Σ3 (110) twist grain boundary in rock-salt HfN by DFT-PBEsol (remark: not checked against measurements) -> grain boundary formation energy 2.241 J m-2
hcp Ru asymmetric GB, 61°, (1 -1 0 1)/(8 -3 -5 -7) by RPBE (remark: not checked against measurements) -> GBE 1.95 J m-2
asymmetric 33.6° grain boundary (-2 -13 5)/(-3 -3 2) (Σ33) in fcc Ir by RPBE (remark: not checked against measurements) -> GBE 1.77 J m-2
Σ3 (55-1)/(117)[1-10] asymmetric tilt GB in B1-TiC by RPBE (remark: not checked against measurements) -> grain boundary formation energy 1.736 J m-2
Σ27 (552)[1-10] symmetric tilt grain boundary in CsCl-type NiAl by DFT (r2SCAN) (remark: not checked against measurements) -> GBE 1.394 J m-2, excess volume per unit area 0.32 Å
Σ59 (553)[1-10] symmetrical tilt grain boundary in face-centered cubic silver by RPBE (remark: the same calculation in r2SCAN missed its lab check) -> grain boundary formation energy 0.372 J m-2
the Σ3 (112) twin boundary in B20 CoSi by DFT (r2SCAN) (remark: not checked against measurements) -> GBE 1.193 J m-2, excess volume per unit area 0.19 Å
asymmetric 104° (2 -3 5)/(-1 0 -1) bicrystal boundary in NiSi (MnP prototype) by RPBE (remark: not checked against measurements; may depend on the cell's size) -> GBE 0.83 J m-2